First-principles data

According to DFT-PBEsol, BaMgCu2 in R-3m has a formation enthalpy of 0.0 eV per atom.

At the r²SCAN+rVV10 level, tin sesquiselenide (Sn2Se3) in Pnma (remark: doubtful: it includes the strain energy of another functional's geometry) shows a formation enthalpy of -0.4 eV per atom.

According to OFR2, YTaAl in P4/nmm (remark: doubtful: it includes the strain energy of another functional's geometry) has a formation enthalpy of -0.2 eV per atom.

At the DFT-HSE06 level, InGa4As3Sb2 in R3m (remark: doubtful: it includes the strain energy of another functional's geometry) shows a formation enthalpy of -0.3 eV per atom.